{"compound": "free-standing 2H-MoS2 monolayer with Ag at the Mo site", "method": "dielectric-dependent range-separated hybrid r2SCAN", "lowest-energy charge state for a mid-gap Fermi level [e]": 0.00, "upper end of the range of stable charges [e]": 1, "most negative stable charge state [e]": -1}
{"compound": "Cl adatom on free-standing monolayer 2H-WSe2", "method": "dielectric-dependent range-separated hybrid r2SCAN", "lowest-energy charge state for a mid-gap Fermi level [e]": -1, "upper end of the range of stable charges [e]": 1, "most negative stable charge state [e]": -1}
{"compound": "substitutional In at the B site with an adjacent H adatom in a freestanding h-BN monolayer", "method": "dielectric-dependent range-separated hybrid r2SCAN", "lowest-energy charge state for a mid-gap Fermi level [e]": 0.00, "upper end of the range of stable charges [e]": 1, "most negative stable charge state [e]": -1}
{"compound": "free-standing 2H-MoSe2 monolayer containing Ti_Mo beside V_Se", "method": "HSE06", "lowest-energy charge state for a mid-gap Fermi level [e]": -1, "upper end of the range of stable charges [e]": 0.00, "most negative stable charge state [e]": -2}